First-principles data

Within DFT (r2SCAN), TiNi5Al4 in P4/mmm is found to have a plasma energy of 5.70 eV, a root mean square (RMS) electron velocity on the Fermi surface of 5.03 ×10⁵ m/s, a ρ_0λ product of 8.13 ×10⁻¹⁶ Ω m², a lowest Drude plasma frequency of 4.93 eV, a largest intraband plasma frequency of 6.05 eV and a resistivity–mean free path product along the best axis of 7.13 ×10⁻¹⁶ Ω m². Within DFT (r2SCAN), As1 La2 P1 Pd2 in P-6m2, No. 187 is found to have a plasma energy of 1.40 eV, a root mean square (RMS) electron velocity on the Fermi surface of 3.44 ×10⁵ m/s, a ρ_0λ product of 98.3 ×10⁻¹⁶ Ω m², a lowest Drude plasma frequency of 0.70 eV, a largest intraband plasma frequency of 1.65 eV and a resistivity–mean free path product along the best axis of 74.8 ×10⁻¹⁶ Ω m². Within DFT (r2SCAN), AuZn3 in P63/mmc is found to have a plasma energy of 6.88 eV, a root mean square (RMS) electron velocity on the Fermi surface of 12.4 ×10⁵ m/s, a ρ_0λ product of 13.2 ×10⁻¹⁶ Ω m², a lowest Drude plasma frequency of 5.23 eV, a largest intraband plasma frequency of 7.57 eV and a resistivity–mean free path product along the best axis of 11.3 ×10⁻¹⁶ Ω m². Ba1 Bi2 Rh1 in Cmcm, No. 63 was studied in r²SCAN+rVV10, where its plasma energy equals 3.06 eV, its root mean square (RMS) electron velocity on the Fermi surface equals 4.79 ×10⁵ m/s, its ρ_0λ product equals 27.8 ×10⁻¹⁶ Ω m², its lowest Drude plasma frequency equals 2.05 eV, its largest intraband plasma frequency equals 3.81 eV and its resistivity–mean free path product along the best axis equals 19.5 ×10⁻¹⁶ Ω m². YMnS3 in Pnma was studied in DFT (r2SCAN), where its plasma energy equals 1.17 eV, its root mean square (RMS) electron velocity on the Fermi surface equals 2.63 ×10⁵ m/s, its ρ_0λ product equals 97.5 ×10⁻¹⁶ Ω m², its lowest Drude plasma frequency equals 0.63 eV, its largest intraband plasma frequency equals 1.39 eV and its resistivity–mean free path product along the best axis equals 71.0 ×10⁻¹⁶ Ω m². C5 Sc8 in C2/m, No. 12 was studied in DFT (r2SCAN), where its plasma energy equals 1.39 eV, its root mean square (RMS) electron velocity on the Fermi surface equals 1.95 ×10⁵ m/s, its ρ_0λ product equals 52.4 ×10⁻¹⁶ Ω m², its lowest Drude plasma frequency equals 1.01 eV, its largest intraband plasma frequency equals 1.70 eV and its resistivity–mean free path product along the best axis equals 36.6 ×10⁻¹⁶ Ω m². Within DFT (r2SCAN), Al11 Mg17 Si1 in Cm, No. 8 is found to have a plasma energy of 3.87 eV, a root mean square (RMS) electron velocity on the Fermi surface of 6.19 ×10⁵ m/s, a ρ_0λ product of 22.7 ×10⁻¹⁶ Ω m², a lowest Drude plasma frequency of 3.80 eV, a largest intraband plasma frequency of 3.93 eV and a resistivity–mean free path product along the best axis of 21.7 ×10⁻¹⁶ Ω m². Within DFT (r2SCAN), Ca1 Pd1 Rh1 Sn2 in P4/nmm, No. 129 is found to have a plasma energy of 4.33 eV, a root mean square (RMS) electron velocity on the Fermi surface of 6.77 ×10⁵ m/s, a ρ_0λ product of 18.9 ×10⁻¹⁶ Ω m², a lowest Drude plasma frequency of 3.32 eV, a largest intraband plasma frequency of 4.76 eV and a resistivity–mean free path product along the best axis of 15.4 ×10⁻¹⁶ Ω m². Ca2PdSi2 in C2/m was studied in DFT (r2SCAN), where its plasma energy equals 3.36 eV, its root mean square (RMS) electron velocity on the Fermi surface equals 4.78 ×10⁵ m/s, its ρ_0λ product equals 22.2 ×10⁻¹⁶ Ω m², its lowest Drude plasma frequency equals 2.12 eV, its largest intraband plasma frequency equals 3.98 eV and its resistivity–mean free path product along the best axis equals 16.0 ×10⁻¹⁶ Ω m². Ag6 Mg1 Zn12 in R-3m, No. 166 was studied in DFT (r2SCAN), where its plasma energy equals 6.02 eV, its root mean square (RMS) electron velocity on the Fermi surface equals 10.1 ×10⁵ m/s, its ρ_0λ product equals 14.4 ×10⁻¹⁶ Ω m², its lowest Drude plasma frequency equals 5.24 eV, its largest intraband plasma frequency equals 6.38 eV and its resistivity–mean free path product along the best axis equals 13.3 ×10⁻¹⁶ Ω m². Mg3Ga12Al in P4/mmm was studied in DFT (r2SCAN), where its plasma energy equals 8.72 eV, its root mean square (RMS) electron velocity on the Fermi surface equals 12.4 ×10⁵ m/s, its ρ_0λ product equals 8.44 ×10⁻¹⁶ Ω m², its lowest Drude plasma frequency equals 7.88 eV, its largest intraband plasma frequency equals 9.11 eV and its resistivity–mean free path product along the best axis equals 7.75 ×10⁻¹⁶ Ω m². Al1 B2 Co1 Fe1 in Amm2, No. 38 was studied in DFT (r2SCAN), where its plasma energy equals 3.61 eV, its root mean square (RMS) electron velocity on the Fermi surface equals 3.14 ×10⁵ m/s, its ρ_0λ product equals 15.9 ×10⁻¹⁶ Ω m², its lowest Drude plasma frequency equals 2.45 eV, its largest intraband plasma frequency equals 4.14 eV and its resistivity–mean free path product along the best axis equals 12.3 ×10⁻¹⁶ Ω m².